LAK predicts that GeHfO4 in P312 has a theoretical smallest direct gap of 4.759 eV.
PET-OMat-S (machine-learned potential) gives V4Co4N in Imm2 (-3% uniaxial strain along [010]) an energy relative to the unstrained cell of 5.093 meV/atom and a uniaxial stress, positive in tension of -5.291 GPa.
PBE gives O6 Sr2 Ti1 Zr1 in No. 99 a formation energy of -3.2 eV/atom.
PET-OMAD-S (machine-learned potential) predicts that Al2 Ga4 N8 Sc1 Y1 in No. 119 has a bulk modulus of 164 GPa.